Computed values

When the Ru(acac)2(CO)2* → Ru(CH3C(O)CHC(CH2)O)(acac)(CO)2* + H* step on Ru(10-15) with 4.1 CH3 per 100 Å² preadsorbed (1.69 nm² cell, acac: acetylacetonate) is calculated with optB88-vdW//rev-vdW-DF2 (remark: the same calculation in rev-vdW-DF2 missed its lab check on clean surfaces' barriers; any barrier to entering the layer is left out), the Ea,app (from the gas-phase reactant) is -1.86 eV.
We ran rev-vdW-DF2 on atomic hydrogen on Ir(111) at a preadsorbed hfac coverage of 2.5 nm⁻² (1.61 nm² cell, hfac: hexafluoroacetylacetonate) (remark: this method missed its lab check on clean surfaces; the clean surface's cell may differ in width) and found that its shift in adsorption energy vs. the clean surface (positive if weaker) is 0.04 eV.
We ran r²SCAN ΔSCF on r²SCAN+rVV10 geometries on a Cl atom (in ClGa; bonded to Ga, and to Ti of the surface) of reacted GaCl3 (split into ClGa (on Ti) and 2 × Cl (on Ti)) on clean (100)-oriented TiN surface (adsorbed at a surface density of 0.86 × 10¹⁴ per cm²) (remark: its lab check passed, but had no case like this; other products may be lower) and found that its Cl 2p3/2 core-level binding energy (CLBE, Fermi-level reference, aligned to one measured peak) is 198.64 eV.
When the product complex of the gas-phase protolysis NbF5 + HBr → NbBrF4 + HF (singlet) is calculated with ωB97X-D3(BJ), the molar entropy at 298 K and 1 bar referenced to the isolated reactants is -121.8 J/(mol K) and the q_Hirshfeld (first reactant fragment) is -0.02 e.
We ran r²SCAN on r²SCAN+rVV10 geometries on a C atom (bonded to H, N and C) of intact adsorbed pyrrole on hydroxylated m-ZrO2(-111) at a bridging OH coverage of 4.5 nm⁻² (adsorbed at a surface density of 0.75 × 10¹⁴ per cm²) and found that its Bader charge on C in the ground state is 0.34 e, its Q_Bader of C (final state, incl. core-hole charge) is -0.75 e and its adsorbate's uptake of Bader electrons in response to core ionisation (overstates the charge transfer) is 0.12.
When an interface-adjacent O vacancy for o-HfO2(100) on a-Al2O3 (5.8 Å into orthorhombic HfO2 from interface 2, site bonded to 3 Hf) is calculated with TASK (remark: one site in one model; a metastable level in HSE06; the same calculation in HSE06 missed its lab check), the defect charge transition energy (0/-1) above the valence band edge of orthorhombic HfO2 is 5.05 eV and the defect charge transition energy (-1/-2) above the valence band edge of orthorhombic HfO2 is 5.00 eV.
We ran rev-vdW-DF2 on an ordered monolayer of the aminosilane C12H29NSi (O-H* + R-SiMe2(NMe2) → O-SiMe2R* + HNMe2, R = octyl) on Si(111), with one OH on each top Si atom (3.13 molecules per nm², 2 per cell) (remark: not checked against measurements; includes a rearrangement of the surface) and found that its reaction energy per molecule relative to the uncoated surface and gas-phase molecules (negative = favorable) is -0.90 eV and its area-normalized reaction energy with respect to the uncoated substrate and the vapor (negative values favorable) is -2.8 eV/nm².
We ran r²SCAN+rVV10 on the nonpolar orthorhombic Pbcn polymorph of HfO2 at an La cation fraction of 6.25% and a compensating O-vacancy site fraction of 1.56% (epitaxially strained to the (001) plane of the polar phase at -1% biaxial strain, in its own lowest-energy orientation, single Hf30La2O63 SQS) and found that its mean La charge state from Bader partitioning, positive for electron loss is 2.16 e, its mean Hf charge state from Bader partitioning, positive for electron loss is 2.73 e and its mean O charge state from Bader partitioning, positive for electron loss is -1.37 e.
When a Pt substitutional on Al (Pt_Al) in sapphire (alumina) (charge state -3, Pt relaxed off-center) is calculated with DFT (PBEsol), the minimum platinum–oxygen separation within the combined coordination environment of Pt and its starting site is 1.95 Å, the stretching constant k(Pt–O) for the nearest O among atoms neighboring Pt or its starting site is 21.3 eV/Å², the Pt–O distance for the 2nd nearest O atom among the neighbors of Pt and of its initial site is 1.98 Å, the longitudinal force constant between Pt and the 2nd nearest of the O atoms neighboring it or its starting site is 19.1 eV/Å², the d(Pt–O) for the 3rd closest O neighboring Pt or its starting site is 2.34 Å and the Pt–O stretching force constant for the 3rd nearest O among the neighbors of Pt and of its initial site is 4.0 eV/Å².
When an ordered monolayer of the thiol C6H5F9S (R-SH → RS* + ½ H2, R = 1H,1H,2H,2H-perfluorohexyl) on unfunctionalized RuAl(110) (molecules packed at 2.66 per nm², 1 to a cell) is calculated with BEEF-vdW on rev-vdW-DF2 geometries (remark: not checked against measurements; r2SCAN+rVV10's magnetism here may be an artefact), the reaction energy per molecule relative to the uncoated surface and gas-phase molecules (negative = favorable) is -2.30 eV and the work function of the surface without the monolayer is 4.91 eV.
When rutile TiO2 with 3 Ta for Ti and 1 Li for Ti in 16 formula units (lowest arrangement found, stress-free, space group Cm) is calculated with DD-PBE0 on r²SCAN+rVV10 geometries (remark: not checked against measurements; the rutile cell can't hold a distortion that may lower it), the calculated energy gap is 3.17 eV.
When Au on In's site in bixbyite In2O3 in Ia-3 (charge +1, spin 1/2, on the In site with 6 O at a mean 2.18 Å, about Ci symmetry, nucleus: O with 3 In at 2.13 to 2.20 Å and 1 Au at 2.27 Å, 2.27 Å from the atom with the most spin, mean of 2 alike) is calculated with HSE06 hybrid DFT (remark: this charge is never the stable one), the isotropic part of the ¹⁷O hyperfine tensor is -81.7 MHz, the ¹⁷O dipolar hyperfine coupling T (A∥ = a_iso + 2T) is -39.5 MHz, the electric quadrupole interaction constant eQV_zz/h of O-17 is -3.34 MHz, the nuclear quadrupole coupling asymmetry η is 0.58, the ∫(ρ↑ − ρ↓) dV over the atom's Voronoi cell is 0.244 electrons and the PAW-sphere s spin population of the atom is 0.011 electrons.